{"formula": "HfLi2N2", "sg": "P-3m1", "case": "(10-11) surface plane, 5.0 Å thick film", "xc": "PBE0@PBE", "computed E_gap [eV]": 2.89}
{"formula": "SnGeO4", "sg": "Cmmm", "case": "(010) surface, 6.6 Å film", "xc": "DFT-PBE", "computed E_gap [eV]": 1.21}
{"formula": "Zr2GaSb", "sg": "Amm2", "case": "(010) surface, 7.7 Å film", "xc": "DFT-PBEsol", "computed E_gap [eV]": 0.00}
{"formula": "cubic aluminum nitride", "sg": "F-43m", "case": "(110) surface plane, 6.2 Å thick film", "experimental value": "bulk AlN (zincblende, F-43m): band gap = 5.34 eV", "xc": "PBE0@PBE", "computed E_gap [eV]": 4.43}
{"formula": "InN2Sc", "sg": "R-3m", "case": "(10-10) surface plane, 3.8 Å thick film", "xc": "DFT-HSE06", "computed E_gap [eV]": 1.24}
{"formula": "As2S6TiTl2", "sg": "P-3", "case": "(10-10) surface plane, 17.2 Å thick film", "xc": "DFT-PBE", "computed E_gap [eV]": 1.10}
{"formula": "Sn2Ge2SeS2Te", "sg": "Pm", "xc": "DFT-HSE06", "computed E_gap [eV]": 0.74}
{"formula": "Ga2LiRu", "case": "film with its surfaces parallel to the (110) planes, ~11 Å thick, outermost Ga replaced by Ge", "xc": "DFT (LDA)", "computed E_gap [eV]": 0.00}
{"formula": "CdHgTe3Zn", "sg": "Imm2", "case": "(100) surface plane, 9.0 Å thick film", "xc": "DFT-r2SCAN", "computed E_gap [eV]": 1.43}
{"formula": "Nb2Si6Ta", "sg": "C222", "xc": "DFT-PBE", "computed E_gap [eV]": 0.00}
{"formula": "CoMg2O5Zn2", "sg": "Imm2", "xc": "DFT (LDA)", "computed E_gap [eV]": 0.00}
{"formula": "LaOBiTe2", "sg": "P4/nmm", "case": "(110) surface, 4.2 Å film", "xc": "DFT-HSE06", "remark": "doubtful: the cells may differ in a second way, such as a distortion that only some of them made, so their differences needn't come from the stated change", "computed E_gap [eV]": 1.27}